Computed values

With r²SCAN on HSE06 geometries, we obtain for a C dopant on an O site in alpha-Al<sub>2</sub>O<sub>3</sub> (R-3c) (charge state -1, total spin 1/2, approximate point group C2) a net spin magnetization summed over all Al sites of 0.10 electrons, a net spin magnetization summed over all C sites of 0.74 electrons and a net spin magnetization summed over all O sites of 0.17 electrons.
Calculations on a P dopant on an Al site in wurtzite AlN (-1 charge state, S = 1/2, symmetry close to Cs) with DFT-HSE06 (remark: this charge is never the stable one) yield a net spin magnetization summed over all Al sites of 0.14 electrons, a net spin magnetization summed over all N sites of 0.36 electrons and a net spin magnetization summed over all P sites of 0.50 electrons.